Calculated properties

palladium(IV) oxide in P42/mnm, #136
functional: r2SCAN
mass density: 7.16 g/cm^3
ΔE vs. competing phases: 47 meV/atom
cohesive energy: 3.66 eV/atom
Fermi-level density of states: 0.64 per eV per atom
measured: density 7.44 g/cm³ (rutile, powder, pycnometric)

β-NaFeO2-type cadmium germanium nitride
functional: r2SCAN
mass density: 6.74 g/cm^3
cohesive energy: 3.74 eV/atom

NbSI3 in Pna21, #33
functional: a switching path (energies and Berry phases in r2SCAN+D4)
ideal polarisation reversal field: 12.1 MV/cm

Li19Cu2Zn3Si8 in P-6m2, #187
functional: r2SCAN
hyperbolic bandwidth: 0.74 eV
CIELAB chroma C*ab: 4
CIELAB L*: 65
redness (a*): -2
b* value: -4
minimum plasma energy over polarizations: 0.59 eV

Pd4H3 in Cmmm
functional: PBEsol
mass density: 10.90 g/cm^3
ΔE vs. competing phases: 2 meV/atom
Fermi-level density of states: 0.27 per eV per atom

CsHgAlSe3 in P21/c, #14
functional: r2SCAN
ΔHf: -0.98 eV/atom

AgAuAs2Te2 in P21/c, #14
functional: r2SCAN+rVV10
calculated band gap: 0.57 eV

TlCu2NbS4 in Ama2
functional: HSE06
magnetic moment: 0.00 μB/atom

CdV2O6 in C2/m
functional: r2SCAN
ΔHf: -2.30 eV/atom

YSn2 in Cmcm, #63
functional: rev-vdW-DF2
calculated band gap: 0.00 eV

LiY6Al3Se14 in P3
functional: evGW0 from r2SCAN
minimum vertical QP gap in eigenvalue-only self-consistent GW with fixed W (evGW0): 3.52 eV

Cu3GeS4 in I-42m, #121, (213) surface
functional: r2SCAN+rVV10
surface energy per unit area: 0.78 J/m^2

Gd3Y5O12 in P1, #1
functional: r2SCAN
remark: the magnetic order is undecided
magnetic moment: 0.35 μB/atom

FeCoNi2 in P42/mmc, (001) surface
functional: r2SCAN
surface energy per unit area: 2.61 J/m^2

Zr5IrSb3 in P63/mcm, #193
functional: r2SCAN
ΔHf: -0.84 eV/atom

SnSi10N14 in P21/m, #11
functional: r2SCAN
ΔHf: -1.15 eV/atom

RaSi4O9 in P321, #150
functional: HSE06
mean atomic volume: 12.0 Å3/atom

zinc hexafluorostannate in R-3, #148
functional: DD-r2SCANH with spin-orbit coupling
DD-r²SCANH direct–fundamental gap difference Eg,dir − Eg: 0.00 eV

Tl4SnTe3 in I4/mcm, #140, temperature: 600, bands: hse06, doping: 21
functional: r2SCAN's bands fitted to HSE06's (with spin-orbit coupling)
band gap (+) or band overlap (−) of the band structure used, in HSE06 with SOC: 0.08 eV

indium zinc sulfide in Fd-3m, #227, temperature: 300
functional: Boltzmann equation in PET-MAD, on a structure that the potential relaxed and DFT didn't
directionally averaged lattice contribution to the thermal conductivity at 300 K (MLFF + BTE): 6.69 W m⁻¹ K⁻¹
lattice thermal conductivity (LTC) along the highest-LTC direction, MLFF-based BTE, 300 K: 6.69 W m⁻¹ K⁻¹
smallest eigenvalue of κ_lat (ML potential, phonon BTE, T = 300 K): 6.69 W m⁻¹ K⁻¹
ratio of maximum to minimum directional lattice thermal conductivity at 300 K from the Boltzmann transport equation with a machine learning interatomic potential: 1.00
average isotopically pure lattice thermal conductivity at 300 K (BTE, machine-learning potential): 6.71 W m⁻¹ K⁻¹
average fractional linewidth Γ/ω at T = 300 K from the phonon BTE with an ML potential: 2.60 %

ZnGa2GeN4 in Pmc21, #26
functional: r2SCAN
electronic contribution to the dielectric constant from r2SCAN: 5.52

SrCaTi2Pd4Sb4 in I-4, #82, (100) surface
functional: r2SCAN
remark: may be polar
surface energy per unit area: 0.93 J/m^2

Ni2SbAs in P-6m2, #187
functional: r2SCAN+rVV10
magnetic moment: 0.00 μB/atom

W2RhPt3 in Cm, #8
functional: r2SCAN
mean atomic volume: 14.9 Å3/atom